DFT results

Within r2SCAN+rVV10, a (041)-oriented KTbZnTe3 surface (Cmcm) is found to have a surface formation energy of 0.39 J/m².

Ca2Zr7O16 (R-3) was studied in DFT (r2SCAN), where its largest principal value of the r2SCAN BTE lattice thermal conductivity tensor at 300 K equals 4.72 W m-1 K-1.

Within Boltzmann equation in r2SCAN, with Se's mass set to 32.1, ZnAl2Se4 (Fd-3m) (temperature: 300, mass of: Se, mass: 32.1) is found to have a r2SCAN Boltzmann-transport lattice thermal conductivity κ_lat at 300 K, averaged over x, y and z, with the mass of one element artificially changed of 8.43 W m-1 K-1, a r2SCAN Boltzmann-transport lattice thermal conductivity κ_l along the best-conducting direction at 300 K after mass substitution on one element of 8.43 W m-1 K-1, a lattice thermal conductivity along the least conductive direction at 300 K (BTE, r2SCAN, one element's atomic mass modified) of 8.43 W m-1 K-1, a lattice thermal conductivity anisotropy κ_max/κ_min at 300 K with one element's mass changed (BTE, r2SCAN) of 1.00, an isotopically pure average lattice thermal conductivity at 300 K (r2SCAN, BTE, one element's mass changed) of 8.55 W m-1 K-1 and a mean phonon Γ/ω at 300 K (r2SCAN BTE, atomic mass of one species altered) of 1.85 %.

Within hybrid DFT (HSE06), MgTa2O6 (Pbcn) is found to have a ΔE_f of -2.97 eV per atom.

Pd32Ga3Te9 (R3) was studied in DFT (r2SCAN), where its net spin moment equals 0.00 μB/atom.

VBO4 (I-4) was studied in DFT (r2SCAN), where its density equals 2.48 g/cm^3, its energy relative to competing phases equals 17 meV atom⁻¹ and its cohesive energy equals 6.19 eV per atom.

La3FeO6 (Cmc21) was studied in r2SCAN+U, where its density equals 5.94 g/cm^3 and its energy relative to competing phases equals 10 meV atom⁻¹.

Y2O3 (R-3c) was studied in DFT (r2SCAN), where its density equals 5.15 g/cm^3, its energy relative to competing phases equals 50 meV atom⁻¹ and its cohesive energy equals 7.17 eV per atom. In experiments on Y2O3 (bcc, Ia-3), the density is 5.03 g/cm³. In experiments on Y2O3 (cubic, Ia-3), the cohesive energy is 7.27 eV per atom (atomization enthalpy at 298 K, thermochemical cycle).

B1 AlN was studied in DFT (r2SCAN), where its largest principal value of the r2SCAN BTE lattice thermal conductivity tensor at 300 K equals 75.34 W m-1 K-1.

Within DFT (r2SCAN), a (010)-oriented Zr4CuO2 surface (Cmcm) is found to have a surface formation energy of 1.71 J/m².

Within r2SCAN+rVV10 with the gap of HSE06, with independent particles, Ag2CdGeTe3Se (Cm) is found to have an extinction coefficient κ of the film at a wavelength of 248 nm of 1.83 and a Re(ñ) of the film at 248 nm of 2.46.

Within DFT-PBEsol, Co4Be3B (P4/mmm) is found to have a shear modulus G of 140 GPa and a Young's modulus (Y) of 351 GPa.

Y4Pd2InGe4 (C2/m) (gap: HSE06) was studied in Meep, on r2SCAN, where its mask ΔBF between two pitches equals 8.4 nm and its photomask dense-line image contrast equals 94.6 %.

Within hybrid DFT (HSE06), AgCuZnSiTe4 (I-4) is found to have a calculated energy gap of 0.95 eV.

Sc2Hg3In3 (Pmmm) was studied in Eliashberg theory (on r2SCAN's linear response, with PBEsol's spin-orbit correction), where its electron–phonon coupling constant times mean square phonon energy (r2SCAN, including any spin–orbit correction) equals 71 meV² and its logarithmic average phonon frequency ω_log in r2SCAN, including any spin-orbit correction equals 9.2 meV.

GaAlSb2 (P-4m2) was studied in Boltzmann equation in r2SCAN+rVV10, where its wave-like tunneling fraction of the lattice thermal conductivity at 300 K from the Boltzmann transport equation with r2SCAN equals 0.00 %, its κ_L,max/κ_L,min at 300 K (r2SCAN, BTE) equals 1.11, its minimum over directions of the lattice thermal conductivity κ_l at 300 K from r2SCAN Boltzmann transport equals 38.91 W m-1 K-1, its mean ratio of phonon line width to phonon frequency at 300 K (DFT-BTE, r2SCAN) equals 0.40 % and its direction-averaged lattice contribution to the thermal conductivity at 300 K from Boltzmann transport theory at the r2SCAN level equals 41.86 W m-1 K-1.

SrMnSeO6 (P312) was studied in r2SCAN+U, where its shear modulus G equals 59 GPa and its Young's modulus (Y) equals 152 GPa.

Within DFT (r2SCAN), a (01-12)-oriented AuScS2 surface (R-3m) is found to have a surface formation energy of 0.44 J/m².

Within r2SCAN+rVV10, the (021) surface plane of plagionite (Pb5Sb8S17) (remark: perhaps lowered by a distortion) is found to have a surface formation energy of 0.41 J/m².

The (10-10) surface of Pm3Er (P63/mmc) was studied in DFT-PBEsol, where its surface formation energy equals 0.99 J/m².

Within r2SCAN+rVV10, a (0001)-oriented GeSb2S4 surface (R3m) is found to have a surface formation energy of 0.17 J/m².

Within vdW-DF3-opt2, 3R-NbSe2 is found to have a density of 6.41 g/cm^3, an energy relative to competing phases of 6 meV atom⁻¹ and a Fermi-level density of states of 0.95 per eV per atom. In the lab, NbSe2 (4H) shows a density of 6.46 g/cm³.

Mn3Sn2Ge (P6/mmm) was studied in DFT (r2SCAN), where its volume equals 18.0 Å³/atom.

Ca2Hf7O16 (R-3) (temperature: 300, grain: 20, mass of: Ca, mass: 87.6) was studied in Boltzmann equation in r2SCAN, with Ca's mass set to 87.6, where its r2SCAN Boltzmann-transport lattice thermal conductivity κ_lat at 300 K, averaged over x, y and z, with the mass of one element artificially changed equals 4.64 W m-1 K-1, its r2SCAN Boltzmann-transport lattice thermal conductivity κ_l along the best-conducting direction at 300 K after mass substitution on one element equals 4.67 W m-1 K-1, its lattice thermal conductivity along the least conductive direction at 300 K (BTE, r2SCAN, one element's atomic mass modified) equals 4.62 W m-1 K-1, its lattice thermal conductivity anisotropy κ_max/κ_min at 300 K with one element's mass changed (BTE, r2SCAN) equals 1.01, its isotopically pure average lattice thermal conductivity at 300 K (r2SCAN, BTE, one element's mass changed) equals 4.65 W m-1 K-1 and its mean phonon Γ/ω at 300 K (r2SCAN BTE, atomic mass of one species altered) equals 2.86 %.